Simulation summary

| Formula | Space group | Case | Functional | Remark | Result |
|---|---|---|---|---|---|
| cubic BaSnO3 | - | neutral tin vacancy, 40-atom cell | RPBE | doubtful: the moment doesn't fit the electron count, so bands are partly filled on this k-mesh | net spin moment of the cell 3.333 μB; largest spin moment on one atom 0.297 μB |
| VMnB4 | No. 47 | - | GGA-PBE | - | lattice constant a 2.999 Å; lattice constant b 3.005 Å; lattice constant c 5.159 Å |
| WTiO4 | No. 113 | neutral titanium-on-tungsten antisite defect, 24-atom cell | optB88-vdW | - | density of states within about 0.4 eV of the Fermi level 0.431 states/eV per atom |
| ZrMoN2(11-20) slab | No. 187 | 4.5 Å film | GGA-PBE | - | surface energy 1.53 J/m2 |
| ordered Zr0.5Ti0.5N | No. 166 | - | GGA-PBEsol | - | lattice constant a 3.103 Å; lattice constant c 30.41 Å |
| B1 LiCl(110) slab | - | 14.3 Å film | optB88-vdW | - | surface energy 0.55 J/m2 |
| Heusler TiCo2Sn | Fm-3m | (110) surface, 8.5 Å film | LDA | - | calculated band gap 0.00 eV |
| trigonal Se | No. 152 | antimony substitutional, 1 in 27 | PBE+D3(BJ) | - | substitution energy 0.01 eV |